DFT results

| crystal | symmetry | system | method | remark | result |
|---|---|---|---|---|---|
| reaction Ir(acac)(CO)2* → Ir(CH3C(O)CHC(CH2)O)(CO)2* + H* on Si-terminated IrSi(011) (axes b < a < c) | - | acac: acetylacetonate | harmonic transition-state theory on RPBE//rev-vdW-DF2 | - | log10(k1/s⁻¹), forward step, T = 200 °C 6.7; log10(k1/s⁻¹), forward step, T = 300 °C 7.5; log10(k1/s⁻¹), forward step, T = 400 °C 8.2; log10 γ at 300 °C, γ = reaction probability per gas-surface collision -5.7 |
| rutile GeO2 | P42/mnm | F on O's site next to a vacancy of O, charge +1, atom: O with 3 Ge at 1.78 to 1.88 Å, 3.9 Å from the defect | r2SCAN ΔSCF | such values missed their lab check | ΔEB(O 1s) relative to the perfect crystal 0.79 eV; initial-state O 1s binding-energy shift with respect to the pristine crystal 0.63 eV; final-state contribution to the O 1s core-level shift relative to the perfect crystal 0.16 eV |
| HfO2 in the antipolar Pbca structure with a cation-site Ti doping level of 12.5% | - | fully relaxed, single Hf28Ti4O64 SQS | r2SCAN+rVV10 | - | average volume per cation 32.23 Å³ |
| clean RuAl(110) surface | - | surface Ru atom (bonded to 6 Al and 4 Ru, and to F of the adsorbate; level with the adsorbate-free surface's top heavy atom; one of 2 alike) beside reacted F2 (split into 2 × F (on Al and Ru)), surface coverage 1.00 nm⁻² | PBEsol ΔSCF on r2SCAN+rVV10 geometries | its lab check passed, but had no case like this; its calibration, in a metal, may not carry over; other products may be lower | Ru 3d5/2 core-level binding energy (CLBE, Fermi-level reference, aligned to one measured peak) 278.57 eV |
| Si | - | O–F complex (O_i–F_i), lowest-energy structure taken separately for each charge | DD-r2SCAN | - | charge-state -1 relaxation volume, Fermi level pinned to the valence band edge 14.3 Å³; relaxation volume (charge state -1, electron reservoir at the CBM) 17.1 Å³; ∂E^f/∂ε_biax, (001) plane, tensile ε > 0, q = -1, EF = VBM -112 meV/%; dE_f/dε for uniaxial stress ∥ [110] (ε > 0 in tension, q = -1, EF = E_VBM, min. over orientations) -112 meV/%; maximum strain derivative of the defect formation energy over orientations, uniaxial tension along [110], charge state -1, Fermi level at the VBM 7 meV/% |
| a-HfO2 (6.7 OH/nm²) | - | O atom (bonded to C and Si; O-C 1.41 Å, O-Si 1.68 Å) of intact adsorbed Si(OEt)4, surface coverage 0.84 nm⁻² | PBEsol ΔSCF on r2SCAN+rVV10 geometries | its lab check passed, but had no case like this; one small patch, and a learned potential made the glass; a bond of the surface opens | O 1s BE (vs. E_vac of the adsorbate-free surface, one-point calibration to experiment) 536.52 eV; XPS chemical shift of O 1s from the substrate component 2.01 eV |
| gas-phase dissociation SiF(OMe)3⁺ → SiF(OMe)2 + OCH3⁺ (rearranged) | - | - | ωB97M-V//ωB97X-D3(BJ) | not checked against measurements | dissociation energy at 0 K 2.51 eV |
| amorphous SiO2 with 4.1 OH per nm² | - | reaction Ru(PhEt)(Et-chd) → Ru(PhEt)* + Et-chd (with further changes of bonds; Ru(PhEt)(Et-chd) = (1-ethyl-1,4-cyclohexadiene)(ethylbenzene)ruthenium), 1.45 nm² cell | ωB97M-V//r2SCAN+rVV10 | r2SCAN+rVV10 missed its lab check on barriers; a higher saddle may lie on the way; a lower path may exist; one patch of a glass that a learned potential made; other bonds change too; the adsorbed and transition states count from slightly different forms of the surface; the products lie above the transition state; the slab has a lower form | Ea from the adsorbed state 1.77 eV |
| V_O near the a-HfO2/a-Al2O3 interface | - | 5.0 Å into the amorphous Al2O3 from interface 1, total charge +1, reaction: H in the O vacancy → the vacancy + H on a nearby anion | HISS | one path at one site in one model; the products have a lower arrangement; not checked against measurements | reverse barrier 0.14 eV; reaction energy (negative = exothermic) 2.99 eV |
| Hf1 O4 Zr1 | Pc, monoclinic | H interstitial (H_i), polar orthorhombic phase, Hf and Zr in alternate (001) planes, charge 0, spin 1/2, about C1 symmetry, nucleus: Zr with 7 O at 2.03 to 2.29 Å, 3.55 Å from the atom with the most spin | PBEsol on HSE06 geometries | hardly checked against measurements for such a metal; this charge is never the stable one; much of the isotropic part may be the PAW potential's error; the isotropic part is numerically unsure by about 3 MHz; the orbital term is left out, and may be large; the isotropic part lacks core polarization | isotropic hyperfine parameter a for zirconium-91 -9.78 MHz |
| reaction Mo(CH2CHCH2)Cp(CO)2* → Mo(CH2CHCH2)Cp(CO)* + CO* on Mo(110) precovered with 4.6 H per nm² | - | simulation cell of 1.75 nm² in the surface plane | optB88-vdW//rev-vdW-DF2 | the same calculation in rev-vdW-DF2 missed its lab check on clean surfaces' barriers | transition-state energy relative to the gas-phase reactant -4.43 eV; ETS(covered) − ETS(clean), both relative to the gas phase 0.08 eV |
| [CH3][N]1[SiH]2[N]([CH3])[C]12[CH3] adsorbed on Co(0001) | - | - | RPBE//rev-vdW-DF2 | the same calculation in rev-vdW-DF2 missed its lab check on binding energies; some starts fell apart, so it may be short-lived | harmonic Gibbs free energy of adsorption at 10 Pa and 200 °C -0.93 eV; harmonic Gibbs free energy of adsorption at 10 Pa and 300 °C -0.66 eV; harmonic Gibbs free energy of adsorption at 10 Pa and 400 °C -0.39 eV |
| amorphous Al2O3 with 7.2 OH per nm² | - | N atom (in C10H31N5Ta; bonded to H, 2 C and Ta; donating an H bond to O) of reacted Ta(NMe2)5 (turned into C10H31N5Ta (with H from the slab, on O)), coverage 0.45 per nm² | PBEsol ΔSCF on r2SCAN+rVV10 geometries | not checked against measurements; one small patch, and a learned potential made the glass; the surface is metastable, as it has a lower form; other products may be lower | core-level N 1s binding-energy shift (relative to N bonded to 2 C and Ta in gaseous Ta(NMe2)5, the mean over its unlike such atoms) 1.52 eV |
| Al3 Sc1 | Pm-3m, cubic | native Sc interstitial (Sc_i) | PBEsol + transition-state theory with r2SCAN vibrations | the same calculation in r2SCAN missed its lab check on diffusion in compounds; its lowest form is Sc on Al's site plus Al interstitial | log10 of the defect diffusion coefficient in cm²/s at 300 °C -9.2 |
| asymmetric 52.2° grain boundary (3 -4 0)/(2 -11 10) (Σ75) in fcc Au | - | - | PBEsol | not checked against measurements; sensitive to the k-points; may depend on the cell's size | GB energy 0.51 J/m^2 |
| gas-phase dissociative electron attachment e⁻ + MeNHNH2 → CH3NNH2 + H⁻ | - | parent molecule: methylhydrazine | CCSD(T)//ωB97X-D3(BJ) | not checked against measurements | thermochemical threshold at 0 K 2.61 eV |